Simulation summary

We ran r²SCAN+rVV10 on a free-standing HfO2 slab (parent phase: monoclinic P21/c, orientation: (-111), cation layers: 6) (Gd-doped in the first subsurface cation layer, 2 Gd on Hf sites and 1 oxygen vacancy per 44 Å², unpassivated) (remark: not checked against measurements) and found that its solution energy with chemical potentials set by bixbyite-type Gd2O3 and m-HfO2 is 0.475 eV per Gd and its doping-induced shift of the dopant-side vacuum level relative to the far-side vacuum level is -0.01 eV.